DFT results

PBE gives hexagonal ReRu3(0001) [P6_3/mmc] (film thickness 6.5 Å) a surface energy per unit area of 2.66 J/m^2.
MACE-MPA-0 (machine-learned potential) gives the (111) surface of L12 Fe3Pt [Pm-3m] (4.3 Å film) a surface energy per unit area of 1.79 J/m^2.
PET-OMat-S (machine-learned potential) predicts that monoclinic CoIrSi2(100) [P2_1] (film thickness 13.7 Å) has a surface energy per unit area of 1.95 J/m^2.
PBE gives the (100) surface of Ti2CSi [P21/m] (14.0 Å film) a surface energy per unit area of 1.37 J/m^2.
r²SCAN predicts that orthorhombic GaIn2Sb3(010) [Imm2] (film thickness 13.5 Å) has a surface energy per unit area of 0.48 J/m^2.
PBEsol predicts that orthorhombic B2CoFe(010) [Pmc2_1] (film thickness 3.9 Å) has a surface energy per unit area of 3.31 J/m^2.
PBE predicts that the (001) surface of CoPdSi2 [P21] (4.7 Å film) has a surface energy per unit area of 0.92 J/m^2.
PBE predicts that tetragonal N3NbTi2(001) [I4/mmm] (film thickness 12.9 Å) has a surface energy per unit area of 1.32 J/m^2.